We ran r2SCAN on the vacancy-chlorine pair (V_Si–Cl_C) in 4H-SiC (lowest-energy structure taken separately for each charge) (remark: not checked against measurements) and found that its lowest principal value of the elastic dipole tensor for q = -1, EF = E_VBM (positive = expansive) is 4.3 eV, its P2 (principal elastic dipole components ordered P1 ≤ P2 ≤ P3, positive = expansive), q = -1, EF = E_VBM is 13.2 eV and its elastic dipole tensor, max. principal value (q = -1, EF at VBM, > 0 for expansion) is 16.3 eV.
We ran r2SCAN on zinc diffusion along the (11-24)[1-100] symmetric tilt grain boundary in hexagonal close-packed ruthenium (remark: this method missed its lab check) and found that its substitutional zinc energy relative to the most stable zinc state there is 0.00 eV, its relative energy of the substitutional Zn–vacancy pair on Ru sites, referenced to the most stable Zn state there is 1.48 eV and its ΔE_int for Zn (interstitial or interstitialcy, relative to the most stable Zn state there) is 0.77 eV.
When the oxygen-gallium pair (O_As–Ga_As) in GaAs (charge -1, atom: Ga with 4 Ga at 2.34 to 2.41 Å, part of the defect) is calculated with r2SCAN, the QTAIM atomic charge of Ga in the ground state is -0.06 e and the change in Ga Bader charge relative to the perfect crystal is -0.73 e.
We ran rev-vdW-DF2 on Ni(PF3)4* → Ni(PF3)3* + PF3* on the (111) face of NiSi, Ni/Si-terminated, with 3.9 CH3 nm⁻² preadsorbed (periodic surface cell of 1.54 square nanometres) (remark: the barrier may be too high, as the path starts above the reactants' lowest state) and found that its Ni-P separation at the saddle point for the dissociating bond is 2.36 Å, its TS imaginary mode frequency with a frozen slab (absolute value) is 37 cm^-1, its Bader charge on the adsorbate in the transition state (net) is -0.28 e and its ZPE difference between transition state and initial state is -0.04 eV.
When Al incorporated on the Si sublattice at the NiSi2/3C-SiC coincidence interface (both crystals (111)-oriented and Si-terminated) (solute occupying an Si site 1.1 Å from the interface plane, one per 1.13 nm², surface cells matched 9:13, rotated by 13.9°, SiC strained 2.9% and 2.9%) is calculated with r2SCAN (remark: not checked against measurements; an idealized interface, with no sites tried inside the SiC), the energy of the segregated solute minus that of the solute on a substitutional site in bulk NiSi2 is 0.85 eV.
When diffusion of the pair of substitutional S and a vacancy on Al sites along the Σ3 (112)[1-10] symmetric tilt grain boundary in CsCl-type RuAl is calculated with RPBE (remark: not checked against measurements; the defect's lowest form includes an antisite, and might come apart; not relaxed in its magnetic state), the segregation energy relative to the same defect in bulk RuAl (negative = favourable) is -0.48 eV.
When the Mn_Cu defect 3.6 Å below the Cu(100) surface is calculated with rev-vdW-DF2, the height of the manganese atom over the uppermost atoms of the pristine surface is -3.54 Å, the deviation of the manganese atom from the regular lattice position is 0.02 Å, the shortest d(Mn–Cu) is 2.56 Å, the Bader charge of the manganese atom is 0.54 e, the change in the total magnetic moment of the slab is 3.9 μB and the largest host-lattice atomic displacement u_max is 0.06 Å.
When the reaction AlCl4* → AlCl3* + Cl* on Al-terminated D023-ZrAl3(110) is calculated with rev-vdW-DF2 (remark: this method missed its lab check; no saddle was found on the path), the forward barrier on the proposed reaction coordinate, measured from the adsorbed reactant is 0.00 eV.
When a freestanding HfO2 membrane with (011) faces and 8 cation layers, derived from the polar oIII polymorph (Pca2_1) (without surface passivation, polar axis along [001]) is calculated with LDA on r2SCAN+rVV10 geometries (remark: not checked against measurements), the bulk energy of the parent phase with respect to monoclinic P21/c bulk is 48.6 meV per cation.
We ran ωB97X-D3(BJ) on the MoH(CH2CHCH2)3···CH2CHCH2SiH2SiH3 product complex formed by gas-phase ligand exchange between Mo(CH2CHCH2)4 and Si2H6 (spin multiplicity 1) and found that its d(Mo–C) for the bond broken by the reaction is 3.88 Å, its Mayer bond order of the Mo–C bond broken in the reaction is 0.03, its d(Si–H) for the bond broken by the reaction is 1.72 Å, its Mayer bond order of the Si–H bond broken in the reaction is 0.38, its distance between the Mo and H atoms that become bonded in the reaction is 1.71 Å and its Mayer bond index of the Mo-H bond that the reaction creates is 0.52.
When gaseous CuCp(PH3) (name: (cyclopentadienyl)(phosphine)copper) is calculated with binary-encounter-Bethe (BEB) theory on G0W0 levels//ωB97X-D3(BJ) (remark: not checked against measurements), the total electron-impact ionization cross section at 8 eV is 0.196 Å², the total electron-impact ionization cross section at 10 eV is 0.926 Å², the total electron-impact ionization cross section at 12 eV is 1.87 Å², the total electron-impact ionization cross section at 15 eV is 3.98 Å², the total electron-impact ionization cross section at 20 eV is 8.11 Å² and the total electron-impact ionization cross section at 30 eV is 14.2 Å².
When an isolated Fe adatom at the A-type step (square microfacet) of Pt(111) is calculated with transition-state theory on RPBE with PBEsol's prefactor (remark: the same calculation in r2SCAN+rVV10 missed its lab check on barriers), the k_edge per path for hopping along the step foot (T = 25 °C) is 1.5 s⁻¹, the k_edge per path for hopping along the step foot (T = 100 °C) is 520 s⁻¹, the k_edge per path for hopping along the step foot (T = 250 °C) is 410000 s⁻¹ and the k_edge per path for hopping along the step foot (T = 400 °C) is 1.6e+07 s⁻¹.
When Co substituting for Sc at the coincidence interface of Al3Sc(111) with Ti-terminated TiN(111) (substituting for Sc 1.3 Å from the interface plane, one solute atom per 0.87 nm², matched at 1:4 surface cells, rotated by 0°, TiN strained by -3.4% and -3.4%) is calculated with r2SCAN (remark: not checked against measurements; an idealized interface, with no sites tried inside the TiN), the energy of the segregated solute minus that of the solute on a substitutional site in bulk Al3Sc is -1.14 eV.
When one added water molecule (whole or as two hydroxyls) in amorphous Ga2O3 (at a site beside a void where it rests at charge 0 as two hydroxyls, with O bonded to Ga at 1.82 Å, Ga at 2.08 Å, and O bonded to Ga at 1.88 Å, Ga at 1.98 Å) is calculated with DD-PBE0 (remark: a learned potential made the glass; not checked against measurements, and a related check on crystals missed; one site in one model), the energy change on splitting the molecule into two hydroxyl groups is -0.41 eV.
We ran r2SCAN+rVV10 on the reaction Al* + 3 F* + Hdmae(g) → Al vacancy + AlF2(dmae)(g) + HF(g) (dmae = 2-dimethylaminoethoxide) at a top Al atom (originally bonded to 6 F) on six-coordinate site of α-AlF3(01-12) (in-plane supercell area: 1.92 nm2) (remark: this method missed its lab check on which materials etch) and found that its overall energy of reaction per atom etched is 4.85 eV.
When the reaction Ru(chd)(CO)3* → Ru(chd)(CO)2* + CO* on Ru/Si-terminated CsCl-type RuSi(110) (chd: 1,3-cyclohexadiene) is calculated with harmonic transition-state theory on RPBE//rev-vdW-DF2, the log10 of the reverse rate constant in s⁻¹ at 300 °C, per site at unit coverages is -0.4 and the log10 of the reactive sticking coefficient at 300 °C is -10.9.
We ran PBEsol ΔSCF on r2SCAN+rVV10 geometries on a surface Al atom (bonded to 4 O, and to N of the adsorbate; 1.6 Å below the adsorbate-free surface's top heavy atom) beside intact adsorbed aniline on hydroxylated α-Al2O3(0001), with 5.1 terminal OH and 5.1 bridging OH per nm² (coverage 0.73 per nm²) (remark: its calibration, in a metal, may not carry over; at best metastable, as a reacted form is lower; a bond of the surface opens) and found that its Al 2p3/2 binding energy (referenced to the vacuum level of the adsorbate-free surface, calibrated to one measured line) is 80.02 eV.
We ran HSE06 on manganese at the hafnium position in ordered Hf0.5Zr0.5O2 [Pc, monoclinic] (polar orthorhombic phase, Hf and Zr in alternate (001) planes, charge -2, spin 5/2, about C1 symmetry, nucleus: Hf with 7 O at 2.05 to 2.28 Å, 3.69 Å from the atom with the most spin) (remark: hardly checked against measurements for such a metal; the isotropic part lacks core polarization) and found that its smallest-magnitude principal value of the ¹⁷⁷Hf hyperfine tensor is 0.58 MHz, its ¹⁷⁷Hf HFC principal value Aii (second largest in magnitude) is 0.66 MHz and its ¹⁷⁷Hf HFC principal value Aii (greatest in magnitude) is 0.89 MHz.
When an O atom (of a hydroxyl; neighbours Ga at 1.93 Å (which has 5 O), Zn at 2.04 Å (5 O); H at 0.984 Å; 0.98 Å from the defect) at interstitial H (charge -1; as a hydroxyl; nearest metals Zn at 2.6 Å, Ga at 2.6 Å, Zn at 2.7 Å, Zn at 2.8 Å and Ga at 2.9 Å) in amorphous ternary oxide containing gallium and zinc in a mole ratio of 1 to 1 is calculated with LAK on r2SCAN geometries (remark: such values missed their lab check; a learned potential made the glass; metals trap two of the electrons), the C_Q (e²qQ/h) of ¹⁷O is -5.19 MHz and the asymmetry parameter of the nuclear quadrupole interaction is 0.70.
We ran r2SCAN molecular dynamics on the Sb recoil in cubic AlSb [F-43m, cubic] (struck atom bonded to 4 Al, 17.2 eV transferred, single event, 144 atoms per cell, 0 K, initial momentum along [-0.2 -1 -0.57], 29° off the direction to a bonded atom, Al lying 2.3 Å downrange at a lateral offset of 1.3 Å) and found that its recoil atom kinetic energy after 7.33 fs is 16.45 eV, its recoil atom kinetic energy after 11.77 fs is 15.18 eV, its recoil atom kinetic energy after 16.43 fs is 13.33 eV, its recoil atom kinetic energy after 24.08 fs is 10.38 eV, its recoil atom kinetic energy after 35.33 fs is 8.05 eV and its recoil atom kinetic energy after 50.31 fs is 6.01 eV.
When the aqueous cleavage of the Si-O bond of Si(OH)2F-OSiH3 (a cluster model of SiO2) by water (1 further explicit water, in pure water, associative path) is calculated with PBE0-D3(BJ)/SMD//B3LYP-D4 (remark: this method missed its lab check; a structure keeps a stray imaginary mode), the free energy of intermediate 2 (an adduct) with respect to the isolated reactants at 25 °C is 55.4 kJ mol⁻¹.
We ran r2SCAN ΔSCF on r2SCAN+rVV10 geometries on an O atom (in OH; bonded to H, and to 3 W of the surface) of the adsorbed product of the step H2O → OH* + H* (H2O dissociates at a bond to H) on clean W(110) (adsorbed at a surface density of 0.88 × 10¹⁴ per cm²) (remark: its lab check passed, but had no case like this; the product may have lower forms) and found that its O 1s core-level binding energy (CLBE, Fermi-level reference, aligned to one measured peak) is 532.68 eV.
We ran r2SCAN+rVV10 on a top Sn atom (originally bonded to 5 O and 1 F) carrying 4 NH2 (the surface has 4 F fewer) on fluorine-terminated rutile SnO2(110) at 9.3 F nm⁻² (in-plane supercell area: 1.29 nm2) (remark: a state is an ion pair, not a neutral adsorbed molecule; a state may be metastable; sensitive to the slab's thickness) and found that its atoms-in-molecules (AIM) Bader charge of Sn is 2.17 e, its total Bader charge on the ligands is -1.77 e, its outward movement of the Sn atom is 3.20 Å and its number of remaining Sn–surface bonds is 0.
We ran r2SCAN+rVV10 on an unsupported (10-10) nanosheet of 6 cation layers taken from the wurtzite polymorph of GaN (P6_3mc) (2×1 cell, bare, 1 Sc_Ga per 33 Å² cell, dopants in the second cation layer) (remark: not checked against measurements) and found that its mean effective co-ordination number of scandium is 3.9, its average Sc bond length is 2.077 Å, its average Bader effective charge of Sc is 1.89 e and its average change in the vectors between bonded atoms far from any dopant is 0.00 Å.
We ran PBEsol on HSE06 geometries on the silicon-lanthanum pair (Si_Hf–La_Hf) in zircon-type HfSiO4 (charge -2, spin 1/2, about C1 symmetry, nucleus: Si with 3 O at 1.71 to 1.77 Å, part of the defect and with the most spin) and found that its ∫(ρ↑ − ρ↓) dV over the atom's Voronoi cell is 0.579 electrons.
When N on C's site next to Si on C's site in C [Fd-3m] (charge 0, Cs symmetry) is calculated with HSE06 at r2SCAN's lattice, the mean N–C distance (defect N to 2 C neighbours) is 1.434 Å.
When the O atom (of those within 4 Å) whose 1s level changes most at an O vacancy (charge 0) in InGaZnO4 (amorphous, low density, 5.24 g/cm³) is calculated with HSE06 on r2SCAN geometries (remark: such values missed their lab check; a learned potential made the glass; some sites aren't minima in HSE06; some sites include a lasting rearrangement of the glass), the ¹⁷O C_Q magnitude (mean of 33 sites) is 4.27 MHz, the minimum magnitude of the ¹⁷O quadrupolar coupling constant C_Q over 33 sites is 1.13 MHz, the upper end of the range of ¹⁷O C_Q magnitudes across 33 sites is 6.33 MHz and the variability (1 SD) in the magnitude of the ¹⁷O QCC (C_Q) across 33 sites is 1.56 MHz.
When the reaction O(surface) + 1/2 S2(g) → S(surface) + 1/2 O2(g) on initially bare α-quartz SiO2(0001), closed by siloxane bridges, after replacing 2.8 O per nm² by S (1.44 nm² cell) is calculated with RPBE//r2SCAN+rVV10 (remark: not checked against measurements), the mean differential reaction energy over the range from zero to this coverage is 2.74 eV.
We ran TASK on interstitial O near the interface of amorphous Al2O3 on amorphous InGa3Zn2O8 (4.4 Å into the amorphous InGa3Zn2O8 from interface 1, bonded to 1 In + 2 O at charge +2, bonded to 1 Ga + 1 In + 1 Zn at charge -2) (remark: one site in one model; the glass itself may hold the carrier; the defect moves or rebonds away from this site; its depth differs with its charge; the same calculation in HSE06 missed its lab check) and found that its ε(0/-2) − E_VBM, a-InGa3Zn2O8 is 0.57 eV.
When an oxygen vacancy close to the Si(001)–SiO2 interface in structural model 2 (a-SiO2 side of interface 1, d = 5.2 Å) is calculated with HSE06 (remark: one site in one model; one charge is only metastable; this method missed its lab check), the Fermi energy relative to the Si VBM at which charge states +2 and 0 are equally stable is -0.57 eV and the Fermi energy relative to the Si VBM at which charge states +1 and 0 are equally stable is -1.64 eV.
We ran PBEsol (partly with r2SCAN force constants) + T-matrix on chlorine at the arsenic position in AlAs (charge state +2) (remark: not checked against measurements; the defect's scattering is probably a little low; a charged defect's resonance can depend on the cell's size; rough, as an atom is too loosely held to be harmonic) and found that its lowest frequency of resonant phonon scattering, identified from phase shifts, sharp or broad is 0.52 THz.
We ran HSE06 on a nitrogen interstitial in cubic ordered Mg0.75Cd0.25Te [P-43m, cubic] (chemically ordered alloy, elemental reservoirs (Δμi = 0 for all species)) (remark: a lower state may be missing; not checked against measurements) and found that its defect formation energy at mid-gap is 3.10 eV, its most stable charge state with the Fermi level at midgap is -1 e, its ΔEf(q = +2) with the Fermi energy at the VBM is 2.40 eV, its ΔEf(q = +1) with the Fermi energy at the VBM is 2.54 eV, its ΔEf(q = 0) with the Fermi energy at the VBM is 3.18 eV and its ΔEf(q = -1) with the Fermi energy at the VBM is 4.48 eV.